Computed values

r2SCAN ΔSCF on r2SCAN+rVV10 geometries run on clean Ru(0001) surface, surface Ru atom (bonded to 9 Ru, and to 2 C and Ni of the adsorbate; 0.1 Å above the adsorbate-free surface's top heavy atom) beside intact adsorbed NiCp2, surface concentration Γ = 0.99 nm⁻² (remark: its lab check passed, but had no case like this; partly dissociated, with a bond stretched by over 18%) finished: BE(Ru 3d5/2) relative to the Fermi edge with single-line experimental calibration = 279.78 eV, Ru 3d5/2 binding energy shift relative to the substrate peak = -0.22 eV, initial-state contribution to the Ru 3d5/2 core-level shift relative to the substrate peak = -0.19 eV, final-state contribution to the Ru 3d5/2 core-level shift relative to the substrate peak = -0.03 eV